Computed values

| crystal | method | remark | E_th (thermochemical, 0 K) [eV] |
|---|---|---|---|
| gas-phase dissociative ionization e⁻ + MoO2Cl(OEt) → MoO2(OEt)⁺ + Cl + 2 e⁻ | B2GP-PLYP-D3(BJ)//ωB97X-D3(BJ) | not checked against measurements | 12.63 |
| gas-phase dissociative electron attachment e⁻ + InMe2(nBu) → InMe2⁻ + nBu | B2GP-PLYP-D3(BJ)//ωB97X-D3(BJ) | not checked against measurements | 1.29 |
| CF2Cl⁺ formation from gas-phase CF2Cl2 (e⁻ + CF2Cl2 → CF2Cl⁺ + Cl + 2e⁻) | CCSD(T)//ωB97X-D3(BJ) | - | 11.95 |
| gas-phase dissociative ionization e⁻ + SiEt2Cl2 → SiEtCl2⁺ + C2H5 + 2 e⁻ | r2SCAN-D4//ωB97X-D3(BJ) | not checked against measurements | 10.69 |